Calculated properties

Within DFT-r2SCAN, θ-Al2O3 (C2/m, no. 12) is found to have a computed band gap of 5.5 eV. Measurements on it find a band gap of 7.4 eV (θ).
Within DFT-HSE06, ZnCoFe4O8 (F-43m) is found to have a formation energy of -1.7 eV per atom.